Simulation summary

At the DFT-r2SCAN level, Mg4Ti15ReN20 (P2/m) (remark: the magnetic order is undecided) shows a net magnetic moment of 0.00 μB per atom.